Within MACE-MPA-0+D3(BJ) (machine-learned potential), tetragonal TlSbO$_2$ (P4mm) ((001)-plane biaxial strain: -2.25%, cell clamped out of plane) is found to have an energy relative to the unstrained cell of 7.999 meV/atom and a mean in-plane stress, positive in tension of -3.014 GPa.
trigonal InGaBSb$_3$ (P3m1) was studied in PET-OMAD-S (machine-learned potential), where its shear modulus (Hill average) equals 16.04 GPa, its Young's modulus (Hill average) equals 43.82 GPa, its elastic constant C11 equals 80.55 GPa, its elastic constant C12 equals 33.37 GPa, its elastic constant C13 equals 37.56 GPa and its elastic constant C33 equals 119.7 GPa.
Within DFT-HSE06, trigonal Ge$_2$SbGaS$_5$ (P3m1) is found to have a computed smallest direct gap of 0.838 eV.
tetragonal ordered Sn$_{1.5}$Ge$_{0.5}$C (I$\bar{4}$m2) was studied in PET-OMat-S (machine-learned potential), where its lowest optical phonon at the zone centre (negative if imaginary) equals 69.15 cm⁻¹.